crystal & case & functional & remark & shortest adsorbate–surface C–Ta distance [Å] \\
\hline
HfCp2Me2 adsorbed on bare θ-TaN(0001), ending in Ta & coverage 1.12 per nm², intact & rev-vdW-DF2 & partly dissociated, with a bond stretched by over 18%; the surface is metastable, as it has a lower form; at best metastable, as a reacted form is lower in r2SCAN+rVV10 & 2.15 \\